First-principles data

crystal, symmetry, case, method, remark, net magnetic moment μ [μB/atom]
monoclinic Co3AgCu4, Cm, under +1.12% shear between [100] and [010], r²SCAN, -, 0.7
Ti4NbCo5, P4/mmm, at 4 GPa, rMS-RPBEl, doubtful, 0.4
cubic NpSn3, Pm-3m, "biaxial ε_∥ = +3%, (001) plane", r²SCAN, -, 0.0
rhombohedral GdOH, R-3m, -, PBEsol+SOC, -, 2.3
orthorhombic TiAg6Al, Pmm2, -, PBEsol+SOC, -, 0.1
trigonal PbMn2Cl6, P-31m, uniaxial strain ε = -1% along [0001], r²SCAN, -, 1.1
cubic CrFe4Rh, F-43m, "biaxial ε_∥ = +1.5%, (001) plane", LDA, doubtful, 0.8
tetragonal VNi, I41/amd, -, r²SCAN, -, 0.8
triclinic Cr3Se4, P-1, "biaxial ε_∥ = +3%, (001) plane", HSE06, -, 0.0
monoclinic LiCaFeO3, C2, -, r²SCAN, -, 0.0
tetragonal Sm2CrMoO8, I-4m2, -, PBEsol, -, 1.0
cubic Ta3NbCo8Ga4, Pm-3m, FM state, MS-B86bl, -, 0.5
trigonal VSnS3Se, P3m1, -, PBEsol+SOC, "doubtful: the run may have ended in a false, metastable or unconverged electronic or spin state", 0.1
orthorhombic La3FeAl2O9, Cmmm, uniaxial strain ε = -1.6% along [010], PBEsol, -, 0.1
tetragonal MnPd2Pt9, P4/mmm, -, PBEsol+SOC, doubtful, 0.3
monoclinic ordered MnSe0.5Te0.5, Cm, -, PBEsol, -, 0.0